HSE predicts that the Os 4f7/2 core level of TbOs2Si2 (I4/mmm) has a Fermi-referenced E_B of 48.80 eV.
r²SCAN predicts that the Si 2p core level of Heusler-type trimanganese silicide (reference: silicon, in space group 227) has a Fermi-referenced E_B of 99.20 eV, a ΔBE of 0.41 eV, an initial-state core-level shift of 0.49 eV and a screening correction to the initial-state core-level shift of -0.08 eV.
HSE gives the C 1s core level of Pu2C3-type yttrium sesquicarbide a Fermi-referenced E_B of 282.42 eV.
r²SCAN predicts that the Pd 3d core level of Cu2Pd4Pt5 (C2/m, no. 12) (reference: palladium, in space group 225) has a Fermi-referenced E_B of 335.41 eV, a ΔBE of 0.33 eV, an initial-state core-level shift of 0.15 eV and a screening correction to the initial-state core-level shift of 0.18 eV.
r²SCAN gives the V 2p core level of rock-salt VN (Fm-3m) (reference: vanadium, in space group 229) a Fermi-referenced E_B of 512.58 eV, a ΔBE of 0.48 eV, an initial-state core-level shift of 1.08 eV and a screening correction to the initial-state core-level shift of -0.60 eV.
HSE gives the Sc 2p3/2 core level of ScPd2In4 (P4/mmm) a Fermi-referenced E_B of 397.91 eV.
HSE predicts that the Au 4f7/2 core level of AuGeSc (P6_3mc, no. 186) has a Fermi-referenced E_B of 84.87 eV.
HSE predicts that the Si 2p3/2 core level of Cu2ScSi2 (I4/mmm, no. 139) has a Fermi-referenced E_B of 99.02 eV.
r²SCAN gives the K 2p core level of K2Ni2Se5 (C2/c) (reference: potassium, in space group 229) a Fermi-referenced E_B of 292.14 eV, a ΔBE of -2.46 eV, an initial-state core-level shift of -2.82 eV and a screening correction to the initial-state core-level shift of 0.36 eV.
r²SCAN gives the Ru 3d core level of RuO2 (P42/mnm) (reference: ruthenium, in space group 194) a Fermi-referenced E_B of 280.63 eV, a ΔBE of 0.63 eV, an initial-state core-level shift of 0.70 eV and a screening correction to the initial-state core-level shift of -0.07 eV.
r²SCAN gives the Ge 3d core level of Ge3Mo5 (I4/mcm, no. 140) (reference: germanium, in space group 227) a Fermi-referenced E_B of 29.07 eV, a ΔBE of -0.29 eV, an initial-state core-level shift of -0.02 eV and a screening correction to the initial-state core-level shift of -0.27 eV.
r²SCAN gives the N 1s core level of ε-tantalum nitride (P-62m, no. 189) (reference: TiN, in space group 225) a Fermi-referenced E_B of 398.00 eV, a ΔBE of 0.83 eV, an initial-state core-level shift of 0.51 eV and a screening correction to the initial-state core-level shift of 0.32 eV.
r²SCAN predicts that the O 1s core level of Fe5O7 (Cm) (reference: IrO2, in space group 136) has a Fermi-referenced E_B of 529.32 eV, a ΔBE of -0.68 eV, an initial-state core-level shift of -0.90 eV and a screening correction to the initial-state core-level shift of 0.21 eV.
r²SCAN predicts that the Sc 2p core level of Sc6Pd5Al (Cmmm) (reference: scandium, in space group 194) has a Fermi-referenced E_B of 398.94 eV, a ΔBE of 0.64 eV, an initial-state core-level shift of 0.46 eV and a screening correction to the initial-state core-level shift of 0.18 eV.
r²SCAN predicts that the Zr 3d core level of O2Zr3 (R-3c, no. 167) (reference: zirconium, in space group 194) has a Fermi-referenced E_B of 179.52 eV, a ΔBE of 0.72 eV, an initial-state core-level shift of 0.56 eV and a screening correction to the initial-state core-level shift of 0.16 eV.
r²SCAN predicts that the W 4f core level of CrSi2-type Al2W (reference: tungsten, in space group 229) has a Fermi-referenced E_B of 30.31 eV, a ΔBE of -1.09 eV, an initial-state core-level shift of -0.79 eV and a screening correction to the initial-state core-level shift of -0.29 eV.
HSE gives the La 3d5/2 core level of La6Mg23Sb (Fm-3m, no. 225) a Fermi-referenced E_B of 827.27 eV.
r2SCAN+U gives the Ti 2p3/2 core level of TiO (P-62m) a Fermi-referenced E_B of 456.75 eV.
r²SCAN predicts that the Zn 2p core level of TiNiPtZn (I-4m2) (reference: zinc, in space group 194) has a Fermi-referenced E_B of 1021.58 eV, a ΔBE of -0.22 eV, an initial-state core-level shift of -0.20 eV and a screening correction to the initial-state core-level shift of -0.03 eV.
r²SCAN predicts that the B 1s core level of V3B4 (Immm) (reference: ZrB2, in space group 191) has a Fermi-referenced E_B of 187.67 eV, a ΔBE of -0.23 eV, an initial-state core-level shift of -0.16 eV and a screening correction to the initial-state core-level shift of -0.07 eV.
r²SCAN predicts that the Ge 3d core level of L12 GeMn3 (reference: germanium, in space group 227) has a Fermi-referenced E_B of 28.81 eV, a ΔBE of -0.55 eV, an initial-state core-level shift of -0.21 eV and a screening correction to the initial-state core-level shift of -0.34 eV.
HSE predicts that the Ni 2p3/2 core level of Co3NiSi8 (Pm-3m, no. 221) has a Fermi-referenced E_B of 851.89 eV.
r²SCAN gives the Bi 4f core level of Bi4MgNi2 (Cmcm, no. 63) (reference: bismuth, in space group 166) a Fermi-referenced E_B of 156.81 eV, a ΔBE of -0.19 eV, an initial-state core-level shift of 0.07 eV and a screening correction to the initial-state core-level shift of -0.26 eV.
r²SCAN predicts that the Nb 3d core level of Nb3Se5 (P1, no. 1) (reference: niobium, in space group 229) has a Fermi-referenced E_B of 203.96 eV, a ΔBE of 1.66 eV, an initial-state core-level shift of 1.72 eV and a screening correction to the initial-state core-level shift of -0.06 eV.
r²SCAN predicts that the Pd 3d core level of Hf2Pd (Fd-3m, no. 227) (reference: palladium, in space group 225) has a Fermi-referenced E_B of 337.22 eV, a ΔBE of 2.14 eV, an initial-state core-level shift of 1.63 eV and a screening correction to the initial-state core-level shift of 0.51 eV.
r²SCAN gives the Ta 4f core level of AlC3Ta4 MAX phase (reference: tantalum, in space group 229) a Fermi-referenced E_B of 23.41 eV, a ΔBE of 1.81 eV, an initial-state core-level shift of 1.67 eV and a screening correction to the initial-state core-level shift of 0.14 eV.
r²SCAN predicts that the Rh 3d core level of Rh2Zn11 (I-43m, no. 217) (reference: rhodium, in space group 225) has a Fermi-referenced E_B of 306.63 eV, a ΔBE of -0.57 eV, an initial-state core-level shift of -0.86 eV and a screening correction to the initial-state core-level shift of 0.28 eV.
r²SCAN predicts that the N 1s core level of HfTi7N8 (Fm-3m) (reference: TiN, in space group 225) has a Fermi-referenced E_B of 397.25 eV, a ΔBE of 0.08 eV, an initial-state core-level shift of 0.03 eV and a screening correction to the initial-state core-level shift of 0.05 eV.
r²SCAN predicts that the Al 2p core level of delta-Al3Pd2 (reference: aluminium, in space group 225) has a Fermi-referenced E_B of 72.82 eV, a ΔBE of 0.12 eV, an initial-state core-level shift of -0.14 eV and a screening correction to the initial-state core-level shift of 0.25 eV.
HSE gives the Nb 3d5/2 core level of Nb3S4 (P63/m) a Fermi-referenced E_B of 202.11 eV.
r²SCAN predicts that the C 1s core level of Zr8C3N2 (C2/m) (reference: graphite, in space group 194) has a Fermi-referenced E_B of 281.99 eV, a ΔBE of -2.41 eV, an initial-state core-level shift of -1.16 eV and a screening correction to the initial-state core-level shift of -1.25 eV.
r²SCAN predicts that the Al 2p core level of Al2Ge8Y11 (I4/mmm, no. 139) (reference: aluminium, in space group 225) has a Fermi-referenced E_B of 71.77 eV, a ΔBE of -0.93 eV, an initial-state core-level shift of -0.91 eV and a screening correction to the initial-state core-level shift of -0.02 eV.